Calculated properties

We ran DFT-r2SCAN on Sr$_{15}$PdSn$_8$O$_{32}$ (010) in Pm and found that its surface energy γ is 1.05 J m⁻².